First-principles data

| Crystal | Symmetry | Functional | Result |
|---|---|---|---|
| Sn3PoS8 | R-3m | r²SCAN+rVV10 shifted to the HSE06 gap | n(E ⊥ c) at 589 nm 3.31; refractive index at 589 nm for light polarized along c 2.88 |
| Ga3NaK2F12 | R-3m, #166 | r²SCAN shifted to the HSE06 gap | n(E ⊥ c) at 589 nm 1.39; refractive index at 589 nm for light polarized along c 1.40 |
| C11H14Cl3NO3 | P21 | r²SCAN+rVV10 shifted to the HSE06 gap | refractive index n at 36° from [100] (λ = 589 nm) 1.57; index of refraction along b at a wavelength of 589 nm 1.72; RI at 589 nm (48° from the c axis) 1.74 |
| Ra2AsI | R-3m, #166 | r²SCAN+rVV10 shifted to the HSE06 gap | n(E ⊥ c) at 589 nm 2.74; refractive index at 589 nm for light polarized along c 2.66 |
| CsRbNaP | P-3m1 | r²SCAN+rVV10 shifted to the HSE06 gap | n(E ⊥ c) at 589 nm 3.19; refractive index at 589 nm for light polarized along c 2.96 |
| Cd3AgCl8 | C2/m, #12 | r²SCAN+rVV10 shifted to the HSE06 gap | refractive index at 589 nm nearly normal to the bc plane 1.70; RI at 589 nm (4° from the c axis) 1.82; index of refraction along b at a wavelength of 589 nm 1.97 |
| AgS2Cl | C2/m, #12 | r²SCAN+rVV10 shifted to the HSE06 gap | RI (λ = 589 nm, close to the ac-plane normal) 3.94; refractive index n at 9° from [100] (λ = 589 nm) 3.34; index of refraction at 589 nm almost perpendicular to the ab-plane 3.59 |
| Cr2MnK2S6 | C2/m, #12 | r²SCAN shifted to the HSE06 gap | index of refraction at 589 nm almost perpendicular to the ab-plane 2.23; index of refraction along b at a wavelength of 589 nm 3.30; refractive index n at 3° from [100] (λ = 589 nm) 3.33 |
| Cr2CuAgO4 | P-6m2, #187 | r²SCAN+U shifted to the HSE06 gap | n(E ⊥ c) at 589 nm 2.63; refractive index at 589 nm for light polarized along c 2.46 |
| ordered Ta1.8Nb0.2O5 | I-4, #82 | r²SCAN shifted to the HSE06 gap | n(E ⊥ c) at 589 nm 2.16; refractive index at 589 nm for light polarized along c 2.09 |
| Cm2SCl4 | C2/c, #15 | r²SCAN shifted to the HSE06 gap | index of refraction along b at a wavelength of 589 nm 2.07; RI at 589 nm (along a) 2.10; refractive index along c* at a wavelength of 589 nm 2.14 |
| C11H12BrClN2O2 | P-1, #2 | r²SCAN+rVV10 shifted to the HSE06 gap | refractive index n at 29° from [100] (λ = 589 nm) 1.62; RI at 589 nm (47° from the c axis) 1.78; index of refraction at 589 nm along a principal axis tilted 39° from b 2.05 |
| CdPrCsTe3 | Cmcm, #63 | r²SCAN+rVV10 shifted to the HSE06 gap | RI at 589 nm (along a) 2.99; index of refraction along b at a wavelength of 589 nm 2.69; refractive index at 589 nm for light polarized along c 2.91 |
| PbSr2Te3 | Immm, #71 | r²SCAN+rVV10 shifted to the HSE06 gap | RI at 589 nm (along a) 3.14; index of refraction along b at a wavelength of 589 nm 4.40; refractive index at 589 nm for light polarized along c 3.07 |
| beta-LAH | - | r²SCAN+rVV10 shifted to the HSE06 gap | n(E ⊥ c) at 589 nm 1.95; refractive index at 589 nm for light polarized along c 1.99 |
| TlOsTaO6 | Cm | r²SCAN shifted to the HSE06 gap | RI at 589 nm (51° from the c axis) 1.85; refractive index n at 31° from [100] (λ = 589 nm) 2.47; index of refraction along b at a wavelength of 589 nm 2.47 |
| Al2SrSiO6 | C2/c, #15 | r²SCAN shifted to the HSE06 gap | index of refraction for 589 nm light polarized perpendicular to the bc-plane 1.61; index of refraction along b at a wavelength of 589 nm 1.62; refractive index at 589 nm for light polarized along c 1.65 |
| NdCuW2O8 | P-1 | r²SCAN shifted to the HSE06 gap | RI at 589 nm (11° from the c axis) 2.11; refractive index n at 16° from [100] (λ = 589 nm) 2.32; index of refraction at 589 nm along a principal axis tilted 29° from b 2.46 |
| Cs2Cr(NO3)5 | P3221 | r²SCAN+U shifted to the HSE06 gap | n(E ⊥ c) at 589 nm 1.69; refractive index at 589 nm for light polarized along c 1.59 |
| CdPbCs2O4 | I-4, #82 | r²SCAN shifted to the HSE06 gap | n(E ⊥ c) at 589 nm 2.14; refractive index at 589 nm for light polarized along c 2.13 |
| C11H6N2O | P21/c | r²SCAN+rVV10 shifted to the HSE06 gap | refractive index n at 19° from [100] (λ = 589 nm) 1.61; index of refraction along b at a wavelength of 589 nm 1.98; RI at 589 nm (24° from the c axis) 2.00 |
| KNiAsO4·H2O | Pmn21, #31 | r²SCAN+U shifted to the HSE06 gap | RI at 589 nm (along a) 1.70; index of refraction along b at a wavelength of 589 nm 1.71; refractive index at 589 nm for light polarized along c 1.74 |
| Ba3Li4As4 | Immm, #71 | r²SCAN shifted to the HSE06 gap | RI at 589 nm (along a) 3.06; index of refraction along b at a wavelength of 589 nm 3.28; refractive index at 589 nm for light polarized along c 3.15 |
| Ba2PbUS6 | C2/m | r²SCAN shifted to the HSE06 gap with spin–orbit coupling | refractive index n at 17° from [100] (λ = 589 nm) 3.35; RI at 589 nm (52° from the c axis) 3.41; index of refraction along b at a wavelength of 589 nm 3.46 |